Simulation summary

elpasolite Cs2NaLuF6 by r²SCAN => density 5.320 g/cm³, mean NN distance 2.366 Å, length of lattice vector a 8.968 Å, average of the 12 shortest interatomic distances from the Cs site 3.172 Å